DFT results

With r2SCAN+rVV10, we obtain for the reaction O-H* + MoCl5 → O-MoCl4* + HCl at a full inhibitor layer of butanethiol (bound by BuSH + OH* → C4H9S* + H2O; 3.0 per nm²) on hydroxylated m-ZrO2(-111), bridging OH coverage 4.5 nm⁻² (1.33 nm² cell) (remark: not checked against measurements) a reaction energy from the separated reactants to the separated products of -1.03 eV.
With HSE06-D3(BJ)//r2SCAN+rVV10, we obtain for the reaction C2H5* → H* + C2H4(g) (β-hydride elimination; the group's β H atom goes to a surface As atom that is bonded to its site) at two bonded surface atoms (Ga-C2H5 and bare As) on otherwise unpassivated GaAs(110) surface (1.35 nm² cell) (remark: not checked against measurements) a reaction energy to the separated products of 1.60 eV, a reaction energy with products still adsorbed of 1.04 eV and an energy of desorption of the gaseous product of 0.56 eV.
Calculations on the elementary step *Al(CH3)2 + *MoO2F2 → *Al(CH3)2F + *MoO2F on the Mo(110) surface with optB88-vdW//rev-vdW-DF2 (remark: this method puts whole depositions too far uphill; a pose with a barely broken bond is lower) yield a ΔE_r (each adsorbed species calculated separately) of -0.70 eV.
Calculations on the etch step (*O)SiF3 + *Si-F → *O-*Si + SiF4(g) (SiF4 leaving, with a neighbour's F; once the site has reacted with 2 HF) on α-cristobalite SiO2(101) slab with a surface concentration of 4.9 F atoms per nm² (1.63 nm² cell) with rev-vdW-DF2//r2SCAN+rVV10 (remark: not checked against measurements) yield a ΔE_rxn (to adsorbed products) of 2.54 eV.
With RPBE//r2SCAN+rVV10, we obtain for the etch step (*Si)2(*SiCl)Si• + ClF3(g) → (*Si)2(*SiCl)SiF + ClF2(g) (the dangling bond taking F from ClF3) on Cl-terminated Si(100)-(2×1) (one Cl per dimer atom) (1.18 nm² cell) (remark: not checked against measurements; a structure isn't fully relaxed; other bonds change too) a reaction energy from separated reactants to separated products of -3.51 eV and a desorption energy E_des of the volatile product of 1.64 eV.
With RPBE//rev-vdW-DF2, we obtain for WBr3* → WBr2* + Br* on the Si-terminated tetragonal WSi2(112) surface (remark: this method puts whole depositions too far uphill) a ΔE_r (each adsorbed species calculated separately) of -0.44 eV.
Calculations on the reaction [C2H5S]* + Hf(NMe2)4 → NMe2* + [C2H5S]Hf(NMe2)3 (Hf(NMe2)4 = tetrakis(dimethylamido)hafnium) at a full inhibitor layer of ethanethiol (bound by EtSH + OH* → C2H5S* + H2O; 3.3 per nm²) on a-HfO2 with a surface OH coverage of 6.7 per nm² (1.19 nm² cell) with r2SCAN+rVV10 (remark: not checked against measurements; one patch of a glass that a learned potential made) yield a reaction energy from the separated reactants to the separated products of 0.17 eV.
With r2SCAN+rVV10, we obtain for the reaction O-[C4H11Si]* + MoCl5 → O-MoCl4* + [C4H11Si]Cl at a full inhibitor layer of butylsilane (bound by SiH3(nBu) + H* → SiC4H11* + H2; 2.7 per nm²) on a-Al2O3 with a surface OH coverage of 7.2 per nm² (1.11 nm² cell) (remark: not checked against measurements; one patch of a glass that a learned potential made; the separated products may be too high; the slab has a lower form) a reaction energy from the separated reactants to the separated products of -0.47 eV.